Calculated properties

1. clean (110)-oriented GaSb surface, neutral P atom on Sb's site, surface supercell of 1.58 nm²: RPBE//r2SCAN+rVV10 (remark: r2SCAN+rVV10 missed its lab check) segregation energy from the sixth atomic layer to the top atomic layer (negative if favourable) 0.21 eV, segregation energy from the sixth atomic layer to the second atomic layer (negative if favourable) -0.05 eV, segregation energy from the sixth atomic layer to the third atomic layer (negative if favourable) 0.09 eV, segregation energy from the sixth atomic layer to the fourth atomic layer (negative if favourable) -0.01 eV